Computed values

r2SCAN predicts that Mg<sub>3</sub>ScB<sub>8</sub> [Fmmm, no. 69] has a density of 2.92 g/cm³, an energy above competing phases of 14 meV/atom, a cohesive energy of 5.25 eV/atom and a states at Fermi level of 0.22 per eV per atom.
r2SCAN+rVV10 gives YMnTe4 [P4/nmm] a contrast of the reflectance between polarisations at 633 nm of 25 points.
r2SCAN+rVV10 predicts that AgC2N3 [P21/m] has a highest vibration at Γ, without the longitudinal shift of 2389 cm⁻¹, a strongest Raman line between 120 and 400 cm⁻¹ of 219 cm⁻¹, a scattering efficiency of the strongest Raman line between 120 and 400 cm⁻¹ of 609.4 10⁻⁹ per cm and steradian, a share of the strongest Raman line between 120 and 400 cm⁻¹ in the spectrum's area of 22 % and a scattering efficiency of all the Raman lines between 120 and 400 cm⁻¹, longitudinal ones aside of 641.5 10⁻⁹ per cm and steradian.
r2SCAN+rVV10 gives TaIn<sub>3</sub>S<sub>2</sub> [R3m, no. 160] a ratio of the second-greatest to the greatest of the three principal plasma energies of 1, a share of sunlight that a flat surface absorbs of 28 %, a transmittance of daylight through a film 10 nm thick of 39 %, a plasmonic quality −ε1/ε2 at 633 nm of 1.14, a reflectance at 633 nm of 75 % and a contrast of the reflectance between polarisations at 633 nm of 33 points.
Boltzmann equation in r2SCAN+U, with Ga's mass set to 27 predicts that delafossite copper(I) gallium oxide (temperature: 300, mass of: Ga, mass: 27.0) has a share of the lattice thermal conductivity that is tunnelling between modes at 300 K by the Boltzmann equation in r2SCAN+U, with one element's mass changed of 0.61 %, a share of the heat-carrying phonons' scattering that is by four-phonon collisions at 300 K by the Boltzmann equation in r2SCAN+U, with one element's mass changed of 13.1 %, a free path beyond which half of the heat is carried at 300 K by the Boltzmann equation in r2SCAN+U, with one element's mass changed of 48.7 nm, a lattice thermal conductivity along a at 300 K by the Boltzmann equation in r2SCAN+U, with one element's mass changed of 32.10 W/(m K), a lattice thermal conductivity along b at 300 K by the Boltzmann equation in r2SCAN+U, with one element's mass changed of 32.10 W/(m K) and a lattice thermal conductivity along c at 300 K by the Boltzmann equation in r2SCAN+U, with one element's mass changed of 47.78 W/(m K).
Boltzmann equation in the hybrid HSE06 predicts that SnSi2N2 [Cmc21] (temperature: 300) has a mean lattice thermal conductivity in HSE06 at 300 K of 47.3 W/(m K), a lattice thermal conductivity in its worst direction at 300 K by the Boltzmann equation in HSE06 of 35.53 W/(m K), a ratio of the best direction's lattice thermal conductivity to the worst's at 300 K by the Boltzmann equation in HSE06 of 1.73, a mean width of the phonons, as a share of their frequency, at 300 K by the Boltzmann equation in HSE06 of 0.30 % and a share of the lattice thermal conductivity that is tunnelling between modes at 300 K by the Boltzmann equation in HSE06 of 0.00 %.
r2SCAN gives TiBaSb [P4/nmm, no. 129] an energy of formation of -0.76 eV per atom.
r2SCAN+rVV10 gives half-Heusler MgLiSb a shear modulus of 30 GPa and a Young's modulus of 72 GPa.
r2SCAN+D4 gives SeOClF [Pca21] a density of 3.05 g/cm³ and an energy above competing phases of 19 meV/atom.
r2SCAN predicts that Li2CuH3 [Immm] has a net moment of 0.00 μB per atom.
r2SCAN gives Al<sub>4</sub>RuMo<sub>2</sub>B<sub>2</sub> [I-4m2, no. 119] a shear modulus of 146 GPa and a Young's modulus of 355 GPa.
r2SCAN predicts that TaTiHf<sub>2</sub>Pb<sub>2</sub>BaKS<sub>12</sub> [P-1, no. 2] has a volume of 23.2 Å³ per atom.
PBEsol predicts that the (101) surface plane of Au<sub>2</sub>CaSi<sub>2</sub> [I4/mmm, no. 139] has a work function of 3.38 eV.
r2SCANh gives AlGaMgGeAs<sub>4</sub> [I-4, no. 82] a net moment of 0.00 μB per atom.
r2SCAN predicts that the (311) surface plane of ReZr<sub>8</sub> [C2/m, no. 12] has a surface energy of 1.76 J/m².
r2SCAN, harmonic predicts that Mn<sub>4</sub>CoN<sub>5</sub> [I4/m, no. 87] has a lowest optical phonon at Γ (negative if imaginary) by r2SCAN of 188 cm⁻¹, a highest phonon at Γ without the LO shift by r2SCAN of 505 cm⁻¹, a lowest phonon among the waves that double the cell (negative if imaginary) by r2SCAN of 123 cm⁻¹, a most imaginary phonon (negative, or 0 if there is none) by r2SCAN of 0 cm⁻¹, a top of the phonon spectrum by r2SCAN of 548 cm⁻¹ and a mean phonon frequency by r2SCAN of 326 cm⁻¹.
isotropic Eliashberg theory in r2SCAN gives Y2PaRu2 [Immm] a superconducting temperature by isotropic Eliashberg theory of 6.0 K.
r2SCAN+rVV10 predicts that the (021) surface plane of Hg<sub>4</sub>SiSe<sub>6</sub> [C222, no. 21] has a surface energy of 0.29 J/m².
r2SCAN predicts that the (110) surface of Ag3Ge2Si3P6 [I-43m] has an ionization potential of 5.26 eV.
r2SCAN gives ZnB₁₂C₂ [Imma, No. 74] an energy of formation of -0.03 eV per atom.
r2SCAN predicts that Si<sub>6</sub>As [Pnma, no. 62] has an energy of formation of 0.09 eV per atom.
r2SCAN predicts that Sn<sub>2</sub>Be<sub>3</sub>P<sub>4</sub>Se [P1, no. 1] has a lattice thermal conductivity in its best direction at 300 K by the Boltzmann equation in r2SCAN of 24.71 W/(m K).
r2SCAN's bands fitted to HSE06's (with spin-orbit coupling) predicts that Ca<sub>7</sub>Ge<sub>2</sub>Bi<sub>2</sub> [R-3m, no. 166] (temperature: 900, bands: hse06, carriers: holes, doping: 19) has a band gap of the bands used, in HSE06 with spin-orbit coupling of 0.82 eV.
r2SCAN with the coupling to phonons gives Ti3Pt3GaGeSi [Cm] a Sommerfeld coefficient γ in r2SCAN of 18.78 mJ/(mol K²).